Q: What does HISS give for an Al vacancy close to the SiO2/Al0.25Ga0.75N interface for the two polar orientations of Al0.25Ga0.75N (5.9 Å into the Al0.25Ga0.75N from interface 1, the metal face, (0001), of Al0.25Ga0.75N against SiO2, at a site bonded to 4 N) (remark: one site in one model; a broken-symmetry spin state; the same calculation in HSE06 missed its lab check)?
A: The Fermi level position above the Al0.25Ga0.75N VBM where the stable charge state changes between 0 and -1 is 1.51 eV.

Task: estimate the HSE06 result for an Si₂=Se• centre in place of the Si₂=N• dangling bond near the interface of Si3N4 on the polar faces of Al0.25Ga0.75N (3.3 Å into the amorphous Si3N4 from interface 1, the metal face, (0001), of Al0.25Ga0.75N against Si3N4) (remark: one site in one model; one charge is only metastable; includes a wider rearrangement of the stack; this method missed its lab check).
Answer: Fermi level position above the Al0.25Ga0.75N VBM where the stable charge state changes between 0 and -1 3.89 eV and Fermi level position above the Al0.25Ga0.75N VBM where the stable charge state changes between 0 and -2 3.80 eV